Within r2SCAN, the nickel self-interstitial diffusing along the symmetrical Σ3 (111)[11̄0] tilt boundary in CsCl-structured NiAl (remark: not checked against measurements) is found to have an activation energy for migration along [11̄0] of 1.99 eV, an activation energy for migration along [112̄] of 1.99 eV, a lowest-direction migration energy relative to bulk of 1.77 eV and a migration barrier in the easiest direction minus the bulk's, plus the segregation energy of -1.90 eV.